Calculated properties

Within r²SCAN+rVV10, bis(ethylbenzene)molybdenum adsorbed on OH-terminated α-cristobalite SiO2(101) (single silanols, 4.9 OH/nm²) (in-plane cell area 1.63 nm²) is found to have a d_min(Mo_molecule–H_surface) of 2.80 Å and a sum of the Bader net atomic charges over the adsorbed molecule of 0.08 e.